Computed values

Calculations on V$_5$RhSi$_2$ [P$\bar{4}$m2, tetragonal] with r²SCAN yield a cell volume per atom of 12.7 A^3/atom. With r²SCAN+rVV10, we obtain for C$_2$H$_6$ClCuN$_7$ [P2$_1$/c, monoclinic] a Cl NQCC (absolute value) of 65.4 MHz and a max. NQR freq. (Cl) of 32.8 MHz. Calculations on Sc$_6$Ga$_2$ON [Fm$\bar{3}$m, cubic] with r²SCAN yield a σ$_{abs}$/V for a small spherical nanoparticle in water at λ = 400–700 nm of 15 μm²/μm³ and a σ$_{abs}$/V for a small spherical nanoparticle in water at λ = 700–1350 nm of 3.1 μm²/μm³. Calculations on Mg$_2$Zr$_2$C [R$\bar{3}$m, rhombohedral] with r²SCAN yield an electric field gradient (EFG) V$_{zz}$ at magnesium nuclei of -1.06 ×10²¹ V/m², a Mg quadrupolar asymmetry parameter η$_Q$ of 0.00, a Mg NQCC (absolute value) of 5.12 MHz, a max. NQR freq. (Mg) of 1.54 MHz, an electric field gradient (EFG) V$_{zz}$ at zirconium nuclei of 6.39 ×10²¹ V/m² and a Zr quadrupolar asymmetry parameter η$_Q$ of 0.00.